YAg3Ge (space group P4mm); HSE06; lowest optical phonon frequency at Γ (imaginary shown as negative) 87.71 1/cm
BeO (space group P42/mnm), at 10 GPa; PBEsol; lowest optical phonon frequency at Γ (imaginary shown as negative) 165.2 1/cm; isotropic average of the lattice thermal conductivity tensor at room temperature 280.9 W m-1 K-1; lattice contribution to the thermal conductivity normal to the c axis at room temperature 229.4 W m-1 K-1; c-axis lattice thermal conductivity at room temperature 384.1 W m-1 K-1; lattice thermal conductivity (κxx + κyy + κzz)/3 at room temperature with one isotope per element 284.0 W m-1 K-1; vs experiment: BeO (P63mc) at ambient pressure: thermal conductivity = 270 W/(m K) (ceramic, 323 K, 99.5% BeO); BeO (alpha, P63mc) at ambient pressure: thermal conductivity = 2.72 W/(cm K) (300 K); BeO (bromellite, P63mc) at ambient pressure: thermal conductivity = 370 W/(m K) (in the basal plane)
BaSbAsO6 (space group P312), at 4 GPa; LDA; lowest optical phonon frequency at Γ (imaginary shown as negative) 109.3 1/cm
Sc4TiO4 (space group I4/m); MACE-MPA-0 (machine-learned potential); lowest optical phonon frequency at Γ (imaginary shown as negative) 163.2 1/cm
ScCu4Ga (space group F-43m); HSE06; lowest optical phonon frequency at Γ (imaginary shown as negative) 82.81 1/cm
MgAuCu2 (space group I4/mmm); PBEsol; lowest optical phonon frequency at Γ (imaginary shown as negative) 129.7 1/cm; ρph(300 K) in the ab plane 4.217 μΩ·cm; phonon-limited resistivity along the c axis at room temperature 3.678 μΩ·cm; λep 0.218; mean free path of electrons at room temperature 21.37 nm
VMoN (space group P4/nmm), on the lattice of NbMoN; r²SCAN; lowest optical phonon frequency at Γ (imaginary shown as negative) -118.3 1/cm
NaBiTi2O6 (space group Imm2); MACE-MPA-0 (machine-learned potential); lowest optical phonon frequency at Γ (imaginary shown as negative) -98.91 1/cm